Compound, Symmetry, Case, Method, Remark, Result
"amorphous mixed oxide of indium, gallium and zinc in the atomic proportions 3:1:1", -, "O atom (bonded to 3 In; to 2 In and 1 Zn without the defect; 2.13 Å from the defect) at interstitial H (charge -1; as H on metal; nearest metals Zn at 1.6 Å, In at 1.9 Å, In at 3.0 Å, In at 3.4 Å and In at 3.5 Å)", r2SCAN, such values missed their lab check; a learned potential made the glass; usually not the lowest form at this charge, ¹⁷O C_Q 4.09 MHz; ηQ 0.40
ordered Ga0.25Al0.75P, No. 215, "Ta interstitial defect (Ta_i), ordered alloy, chemical potentials referenced to the elemental phases", r²SCAN with HSE06 band edges, a lower state may be missing; not checked against measurements, formation energy (EF = Eg/2) 3.42 eV; preferred defect charge q with the electron chemical potential at mid-gap 1 e
monoclinic zirconium(IV) oxide, -, "C atom occupying an O lattice site next to a Nb atom occupying a Zr lattice site (C_O–Nb_Zr), charge 0, spin 1/2, on the O site with 4 Zr at a mean 2.21 Å, about C1 symmetry, nucleus: O with 3 Zr at 2.15 to 2.27 Å and 1 Nb at 2.23 Å, 2.54 Å from the atom with the most spin", DD-PBE0 on HSE06 geometries, this charge is never the stable one, a_iso(¹⁷O) -23.8 MHz; anisotropic ¹⁷O hyperfine coupling constant b (A∥ = a + 2b) -10.5 MHz; nuclear quadrupole coupling constant of ¹⁷O -1.68 MHz; Voronoi spin population of the atom 0.065 electrons
SiI3(ads) → SiI2(ads) + I(ads) on CoSi2(110) with mixed Co/Si termination, -, -, harmonic transition-state theory on RPBE//rev-vdW-DF2, "no saddle, as the path falls straight to the products", log10 of the rate constant of the forward reaction in s⁻¹ at 200 °C 10.3; log10 of the rate constant of the forward reaction in s⁻¹ at 300 °C 10.7; log10 of the rate constant of the forward reaction in s⁻¹ at 400 °C 10.9
a free-standing (100) film of 6 cation layers cut from antipolar orthorhombic (Pbca) Hf0.5Zr0.5O2, -, "indexed on a 10.0 × 5.2 × 5.1 Å cell, Hf and Zr in alternate planes, with 1 × (3 O replaced by 2 N) on each face per 27 Å² cell", PBEsol on r²SCAN+rVV10 geometries, not checked against measurements; the bare film is only metastable, "formation energy from the clean slab per 2 N substituted for 3 O (NH3 consumed, H2O released, negative if exothermic) 4.562 eV"
amorphous ternary oxide containing gallium and zinc in a mole ratio of 1 to 1, -, "Ga atom (with a share of the trapped electrons; neighbours O at 1.87, 1.90 and 1.93 Å; nearest metal Ga at 2.71 Å; 1.58 Å from the defect) at an O vacancy (charge 0; the missing O was bonded to 2 Ga and 1 Zn; nearest metals Ga at 1.2 Å, Ga at 1.6 Å, Zn at 2.1 Å, Zn at 2.8 Å and Ga at 3.2 Å)", LAK on r²SCAN geometries, such values missed their lab check; a learned potential made the glass, nuclear quadrupole coupling constant C_Q of ⁷¹Ga -13.9 MHz; ηQ 0.81
an O vacancy near the interface of amorphous Al2O3 on amorphous SiO2, -, "2.1 Å into the amorphous Al2O3 from interface 1, total charge +2, reaction: H in the O vacancy + H on a nearby anion → the vacancy + H2", r²SCAN + transition-state theory with a kT/h prefactor, one path at one site in one model; an end point may not be fully relaxed; may include a change elsewhere in the stack; not checked against measurements, "log10 k_−1 (k_−1 in s⁻¹, reverse step, ZPE-corrected) at 125 °C -0.2; log10 k_−1 (k_−1 in s⁻¹, reverse step, ZPE-corrected) at 400 °C 5.4"
aluminium nitride, -, "Mn atom occupying an Al lattice site (Mn_Al), charge -1, spin 5/2, about C3v symmetry, nucleus: Mn with 4 N at 2.06 to 2.08 Å, part of the defect and with the most spin", r²SCAN on HSE06 geometries, not checked against measurements, ⁵⁵Mn quadrupole coupling constant CQ 6.29 MHz
the reaction OH* → H* + O* on Si/Ti-terminated C54-TiSi2(131) (axes a < b < c), -, -, harmonic transition-state theory on RPBE//rev-vdW-DF2, the surface itself rearranges, "log10 of the rate constant of the forward reaction in s⁻¹ at 200 °C 1.8; log10 of the rate constant of the forward reaction in s⁻¹ at 300 °C 3.5; log10 of the rate constant of the forward reaction in s⁻¹ at 400 °C 4.7; log10 of the reverse rate coefficient in s⁻¹ per surface site at 300 °C, for unit coverages of the reacting species 0.7"
nonpolar o-phase (Pbcn) HfO2 (011) film with 8 layers of metal ions and vacuum on both sides, -, "hkl in the 4.9 × 5.7 × 5.2 Å cell setting, 2 H2O/38 Å² adsorbed on each face", one-shot HSE06 on r²SCAN+rVV10 orbitals and geometries, the same calculation in r2SCAN+rVV10 missed its lab check, "specific surface energy (mean of both faces, relative to the crystal and free H2O at 0 K) 0.39 J/m²; mean H2O uptake energy per molecule, relative to the adsorbate-free film (negative if downhill) -1.561 eV"
cubic Y2O3, Ia-3, "interstitial H next to interstitial O, charge 0, spin 1/2, about C1 symmetry, nucleus: Y with 7 O at 2.25 to 2.47 Å, 2.47 Å from the atom with the most spin", DD-PBE0 on HSE06 geometries, this charge is never the stable one, Voronoi spin population of the atom 0.005 electrons
elemental tantalum, No. 136, "interstitial He diffusion, fast-diffusion direction, almost isotropic", PBEsol + harmonic transition-state theory on rescaled r²SCAN geometries and vibrations, not checked against measurements, log10 of the diffusion coefficient in m²/s at 100 °C -12.8; log10 of the diffusion coefficient in m²/s at 400 °C -10.0; log10 of the diffusion coefficient in m²/s at 800 °C -8.6; activation energy for diffusion from the Arrhenius slope at 400 °C 0.46 eV; common logarithm of the diffusion frequency factor D₀ in m²/s at 400 °C -6.5